According to PBEsol on HSE06 geometries, an aluminum–strontium defect pair (AlLa–SrLa) in A-type lanthana (charge 0, spin 1/2, about C1 symmetry, nucleus: O with 4 La at 2.38 to 2.47 Å, 2.91 Å from the atom with the most spin) (remark: a lower, rearranged state exists) has an isotropic ¹⁷O hyperfine constant A_iso of -3.31 MHz, an anisotropic ¹⁷O hyperfine coupling constant b (A∥ = a + 2b) of -9.70 MHz, a nuclear quadrupole coupling constant of ¹⁷O of -1.32 MHz and a spin-up minus spin-down electron count in the atom's Voronoi cell of 0.062 electrons. According to PBE0-D3(BJ) on a saddle from the learned potential OrbMol-v2, the metathesis reaction RhH(CO)4 + Zn(C2H5)2 → Rh(C2H5)(CO)4 + ZnH(C2H5) in the gas phase (remark: not checked against measurements; DFT didn't confirm this saddle) has a saddle-point electronic energy on the singlet PES relative to the reactant asymptote of 218.1 kJ/mol. According to DFT-PBEsol, the band of the bend of OH bonded to Ga and In (the 2nd highest in wavenumber of 3 such; one mode per cell) at the reacting site after the step O-H* + O-SiH2(NEt2)* → (O)2SiH2* + HNEt2 (earlier: SiH2(NEt2)2 binds at O-H and loses NEt2 as HNEt2) on amorphous InGaZnO4 with 6.9 OH per nm² (1.2 nm² cell) (remark: such values missed their lab check in r2SCAN+rVV10; one small patch, and a learned potential made the glass; the product may have lower forms) has a harmonic vibrational frequency of 924 cm^-1. According to ωB97M-V/C-PCM//B3LYP-D4, aqueous-phase scission of the germanium–oxygen bond in GeH(SiH3)2-OH (a molecular model for SiGe) by H2O2 (whose oxygen–oxygen bond stays intact) (3 further explicit waters, etchant at 1 mol/L, direct path with no adduct) (remark: this method missed its lab check; the change with temperature is unreliable) has a log10 of the reaction rate per bond in 1/s from the Eyring equation at 80 °C with 1 M etchant of -2.6. At the r2SCAN+rVV10 level, the removal of one surface atom as Rh(g) on rhodium (111) surface, bare before adsorption, with 1.3 × 10¹⁴ N atoms/cm² adsorbed (0.75 nm² cell) (remark: not checked against measurements; an upper bound; its electronic state is in doubt; r2SCAN+rVV10's magnetism here may be an artefact) shows a minimum removal energy over the sites sampled, any ligands coming from the surface of 7.57 eV. At the DFT-r2SCAN level, polar orthorhombic (Pca21) Hf0.5Zr0.5O2 with Al on 6.25% of the cation sites and Ta on 6.25% of the cation sites (clamped to the polar phase's (001) plane at 0% biaxial strain, in its own lowest orientation, one quasi-random Hf14Zr14Al2Ta2O64 cell) (remark: not checked against measurements) shows an energy difference from the polar Pca2_1 film, E − E_film(Pca2_1) of 0.0 meV per formula unit. At the PBE0-D3(BJ) on r2SCAN+rVV10 geometries level, the reaction Si-H + H2 → Si-H + H2 of one molecule with one Si-H bond in silicon-rich hydrogenated amorphous silicon nitride (SiN:H) with 13% H (modelled as Si52N56H16) (at one 1.46 Å bond picked as typical, with the attacked Si bonded to 1 H, 2 N and 1 Si, and the leaving H to 1 Si) (remark: the same calculation in r2SCAN+rVV10 missed its lab check on reaction energies; the glass is a bond-switching model; an exchange, so it measures only a rearrangement of the glass) shows a final-state energy relative to the free reactant molecule and pristine glass (by-product in the gas phase, negative if exoergic) of 0.00 eV. At the DFT-HSE06 level, a phosphorus–vacancy defect pair (PSe–VW) in 2H-tungsten diselenide (space group P63/mmc) (2H polytype, at the measured lattice, charge -1, Cs symmetry, local vibrational mode: the highest of 2) (remark: the ground state's spin is unsure) shows a harmonic frequency of 419 cm^-1. At the r2SCAN+rVV10 level, H adsorbed on clean GaAs(110), coverage 11.8 nm⁻² (1.35 nm² cell) (remark: a rebuilt layer, which a real surface needn't reach) shows a mean net atomic charge (Bader) of added H with 1 Ga neighbours of -0.36 e and a d(H-Ga), mean for added H bonded to 1 Ga of 1.551 angstrom. At the DFT-r2SCAN level, an In atom (bonded to 5 O; to 4 O without the defect; 2.59 Å from the defect) at interstitial H (charge +1; as a hydroxyl; nearest metals Zn at 2.4 Å, Zn at 2.4 Å, In at 2.6 Å, Ga at 2.7 Å and In at 2.9 Å) in a-In–Ga–Zn–O with cation ratio In:Ga:Zn = 5:1:6 (remark: not checked against measurements; a learned potential made the glass; without the cell's charged background, about 0.2 eV higher per unit of positive charge; with the core hole its sign may differ) shows an initial-state ΔBE(In 1s) vs. the In mean in the defect-free film of 0.20 eV and an initial-state In 1s core-level binding energy shift relative to the same atom in the defect-free structure of 0.28 eV. According to optB88-vdW//rev-vdW-DF2, the reaction Ti(N(CH3)2)2Cl2* → Ti(N(CH3)2)2Cl* + Cl* on Al-terminated Al3Ti(110) precovered with 17.9 Ti per nm² (1.4 nm² cell) (remark: the same calculation in rev-vdW-DF2 missed its lab check on clean surfaces' barriers; the surface itself rearranges; the program warned about an electronic state; the layer rearranges into a lower form than its reference) has a change in transition-state energy from the clean surface, with both energies relative to the gas of -4.02 eV. According to DFT-r2SCAN, a Zn atom (bonded to 4 O; 2.68 Å from the defect) at an O vacancy with one H 3.6 Å away (charge -1; as H on metal; the missing O was bonded to 2 In and 2 Zn; the metals nearest to the vacant site are In at 1.8 Å, In at 2.1 Å, Zn at 2.3 Å, Zn at 2.4 Å and In at 3.5 Å) in amorphous In-Ga-Zn oxide (In:Ga:Zn = 1:1:4) (remark: such values missed their lab check; a learned potential made the glass; it may ionize in a larger cell; metals trap two of the electrons, and in HSE06 such forms are almost never as stable as charge +1; the sign means little, as η is near 1) has a ⁶⁷Zn C_Q of -20.1 MHz and a quadrupole asymmetry parameter η of 0.97. At the DFT-r2SCAN level, Bi dissolved in cubic niobium (Nb) (space group Im-3m) (remark: this method missed its lab check on differences between solutes) shows an equilibrium activation enthalpy of vacancy-assisted diffusion, with its most stable site as the zero of energy of 3.21 eV. At the harmonic transition-state theory on r2SCAN+rVV10//rev-vdW-DF2 level, the reaction Ir(CO)2* → Ir(CO)* + CO* on Si-terminated IrSi(011) (axes b < a < c) precovered with 15.3 Si per nm² (1.57 nm² cell) (remark: the same calculation in rev-vdW-DF2 missed its lab check on clean surfaces' barriers; the surface itself rearranges; the layer rearranges into a lower form than its reference; an adsorbed state may be short-lived; the barrier may be too high, as the path starts above the reactants' lowest state; the layer is metastable) shows a decadic logarithm of the forward rate coefficient in s⁻¹ at 200 °C of 1.5, a decadic logarithm of the forward rate coefficient in s⁻¹ at 300 °C of 3.4, a decadic logarithm of the forward rate coefficient in s⁻¹ at 400 °C of 4.7 and a log10 of the backward rate constant in site⁻¹ s⁻¹ at 300 °C and unit coverages of 6.2. According to HSE06 on r2SCAN+rVV10 geometries, polar orthorhombic (Pca21) ZrO2 ((101) film at -1% biaxial strain, lowest unconstrained path found for polarization reversal in 32 formula units) has a calculated energy gap (at the transition state) of 5.9 eV. According to harmonic transition-state theory on r2SCAN+rVV10//rev-vdW-DF2, the AlH(CH3)2* → AlH(CH3)* + CH3* step on Al-terminated θ-CuAl2(001) at a pre-coverage of 2.2 Me2NCH2CH(Me)O per nm² (1.83 nm² cell, dmap: 1-dimethylamino-2-propoxide) (remark: the same calculation in rev-vdW-DF2 missed its lab check on clean surfaces' barriers; the layer rearranges into a higher form than its reference, and a lower one may exist; the surface itself rearranges) has a decadic logarithm of the forward rate coefficient in s⁻¹ at 200 °C of 5.4, a decadic logarithm of the forward rate coefficient in s⁻¹ at 300 °C of 6.8 and a decadic logarithm of the forward rate coefficient in s⁻¹ at 400 °C of 7.8. At the rev-vdW-DF2 level, freestanding 1T-HfSe2 monolayer with one In adatom shows a most stable charge state for EF at midgap of 1 e. According to ωB97X-D3(BJ), the gas-phase reaction SiCl(CH3)3 + Si(OH)(OSiH3)3 → Si(OH)(CH3)3 + SiCl(OSiH3)3 (second reactant: a molecular model of a lone silanol; surface modeled: silica) has a ΔrS(298 K, 1 bar) of 4.5 J/(mol K). According to DFT-r2SCAN, cadmium interstitial migration in tetragonal dimolybdenum nitride (Mo2N) (space group I41/amd) has a q_Bader(Cd) at the transition state of 0.08 e, a μ(Cd) at the transition state of 0 Bohr magnetons, a relaxation volume at the saddle point of 26.4 Å³, a minimum Cd-Mo distance at the transition state of 2.38 angstrom and a minimum Cd-N distance at the transition state of 2.46 angstrom. At the r2SCAN+rVV10 level, the reaction Se-Se + H2O → Se-OH + H-Se of one molecule with one Se-Se bond in amorphous As2Se3 (at one 2.36 Å bond picked as typical, with the attacked Se bonded to 1 Se and 1 As, and the leaving Se to 1 Se and 1 As at an angle of 108° to the bond) (remark: not checked against measurements; a learned potential made the glass) shows an initial-state energy (molecule next to the bond) referenced to the free gas and the bare glass of -0.40 eV. At the ωB97X-D3(BJ) level, the reactant complex of the gas-phase ligand exchange Ga(CH3)3 + Si(CH3)3(N(CH3)2) → Ga(N(CH3)2)(CH3)2 + Si(CH3)4 (singlet) shows a gallium–carbon distance for the bond that the reaction cleaves of 2.00 angstrom, a Ga–C Mayer BO (bond cleaved in the reaction) of 1.02, a silicon–nitrogen distance for the bond that the reaction cleaves of 1.80 angstrom, a Si–N Mayer BO (bond cleaved in the reaction) of 0.86, a Ga-N internuclear distance for the bond formed in going from reactants to products of 2.18 angstrom and a MBO of the Ga–N bond that forms in the reaction of 0.33. At the PBEsol ΔSCF on r2SCAN+rVV10 geometries level, a Si atom (in Cl2Si; bonded to 2 Cl, and to 2 O of the surface) of reacted SiCl4 (split into Cl2Si (on O) and 2 × Cl (on Ga)) on bare β-Ga2O3(010) (coverage 0.73 per nm²) (remark: its lab check passed, but had no case like this; the surface is metastable, as it has a lower form; other products may be lower) shows a Si 2p3/2 binding energy (referenced to the vacuum level of the adsorbate-free surface, calibrated to one measured line) of 108.48 eV. According to r2SCAN ΔSCF on r2SCAN+rVV10 geometries, a surface Cu atom (bonded to 7 Cu, and to C of the adsorbate; 0.1 Å above the adsorbate-free surface's top heavy atom; one of 2 alike) beside the adsorbed product of the step ZnEt2 → ZnEt* + Et* on bare Cu(110) (coverage 0.93 per nm²) (remark: its lab check passed, but had no case like this; the product may have lower forms) has a Cu 2p3/2 binding energy (referenced to the Fermi level, calibrated to one measured line) of 932.49 eV, a XPS chemical shift of Cu 2p3/2 from the substrate component of -0.31 eV, an initial-state term of ΔEB(Cu 2p3/2) relative to the substrate line of -0.38 eV and a final-state contribution to the Cu 2p3/2 core-level shift relative to the substrate peak of 0.07 eV. According to rev-vdW-DF2//r2SCAN+rVV10, the reaction Sn(C2H5)* + 3 F* → Sn vacancy + SnF3(C2H5)(g) at a top Sn atom (originally bonded to 5 O and 1 F) on fluorinated rutile SnO2(110), with 9.3 F per nm² (1.29 nm² cell) (remark: not checked against measurements; a state may be metastable; sensitive to the slab's thickness) has a desorption energy (E_des) of the etch product of 4.62 eV. According to r2SCAN+rVV10//rev-vdW-DF2, HCHO(ads) → CH2(ads) + O(ads) on Ir(111) at a PF3 precoverage of 2.9 nm⁻² (1.03 nm² cell) (remark: not checked against measurements; an adsorbed state may be short-lived) has a reaction energy at infinite separation of the adsorbed species of -0.15 eV. According to transition-state theory on r2SCAN+rVV10, the reaction Si-C + HBr → Si-Br + H-C of one molecule with one Si-C bond in hydrogen-free silicon oxycarbide glass with 9 atomic percent carbon (simulated as Si42C10O64) (at one 1.88 Å bond picked for a low transition state, with the attacked Si bonded to 2 O and 2 C, and the leaving C to 4 Si at angles of 87°, 109° and 139° to the bond) (remark: not checked against measurements; the glass is a bond-switching model; may be several orders of magnitude too high; rough, as the saddle's unstable mode wasn't resolved; no tunnelling or back reaction) has a log10 of the rate constant in s⁻¹ from the pre-reaction complex at 25 °C of -18.6 and a log10 per-bond rate (s⁻¹, equilibrated with 1 bar of gas, 25 °C) of -18.9. At the LAK on r2SCAN geometries level, P63mc GaN containing 2.7×10²¹ cm⁻³ of P_N substitutional defects (6.25% of N sites) (periodic array of neutral dopants, at the undoped r2SCAN lattice, no spin-orbit coupling) (remark: not checked against measurements) shows a ratio of free-carrier concentration in the host bands to dopant concentration of 0.00. At the DFT-HSE06 level, a magnesium–silicon defect pair (MgAl–SiAl) in theta-aluminum oxide (charge -1, spin 1/2, on the Al site with 4 O at a mean 1.77 Å and the Al site with 6 O at a mean 1.93 Å, about C1 symmetry, nucleus: O with 1 Si at 1.77 Å and 3 Al at 1.96 to 2.03 Å, 1.77 Å from the atom with the most spin) (remark: this charge is never the stable one) shows an oxygen-17 hyperfine interaction tensor eigenvalue closest to zero of -106 MHz, a ¹⁷O principal hyperfine coupling constant (middle by magnitude) of -107 MHz, a ¹⁷O principal hyperfine coupling constant (largest in magnitude) of -136 MHz and a core-polarisation term of the isotropic ¹⁷O HFCC of 5.91 MHz. At the r2SCAN+rVV10 level, an O atom (in C9H21O3Ti; bonded to C and Ti, and to Zn of the surface; one of 2 alike) of the adsorbed product of the step Ti(OiPr)4 → Ti(OiPr)3* + OiPr* on pristine (10-10)-oriented slab of wurtzite-phase ZnO (coverage 0.75 per nm²) (remark: the product may have lower forms) shows an O-C bond distance of 1.44 angstrom, an O-Ti bond distance of 1.96 angstrom, an O–Zn bond length to the surface of 2.07 angstrom and a z coordinate relative to the highest non-hydrogen atom of the slab without adsorbate of 1.7 angstrom. According to r2SCAN+rVV10//rev-vdW-DF2, the reaction Ta((CH3)3CN)(N(CH3)2)3(g) + 2 SiH2Cl2(g) → TaSi2(s) + CH3C(CH2)CH3(g) + 2 CH3NCH2(g) + 2 HCN(g) + 7/2 H2(g) + 4 HCl(g) (remark: this method missed its lab check, putting depositions too far uphill) has an electronic reaction energy ΔEr of 10.50 eV, a reaction Gibbs energy at 200 °C with all gaseous species at partial pressures of 1 bar of 3.07 eV, a reaction Gibbs energy at 300 °C with all gaseous species at partial pressures of 1 bar of 1.77 eV and a reaction Gibbs energy at 400 °C with all gaseous species at partial pressures of 1 bar of 0.45 eV. At the r2SCAN+rVV10 with HSE06 band edges level, Pt on Sb's site in orthorhombic Sb2Se3 (space group Pnma) (on the 4c site with 6 Se neighbours at a mean 2.95 Å, with the pure elements as reservoirs) (remark: not checked against measurements) shows a ΔHf (EF = E_VBM + Eg/2) of 0.56 eV and a stable charge state q at midgap EF of -1 e. At the r2SCAN+rVV10 level, polar orthorhombic (Pca21) Hf0.5Zr0.5O2 with Y on 12.5% of the cation sites and compensating vacancies on 3.12% of the O sites ((111) film at +2% biaxial strain, one quasi-random Hf14Zr14Y4O62 cell, uniform polarization reversal through the tetragonal structure) (remark: not checked against measurements; the polar phase is strongly distorted; the tetragonal structure is distorted; the reversed state isn't stable) shows a barrier height to the tetragonal (t) phase of 7.5 meV per formula unit.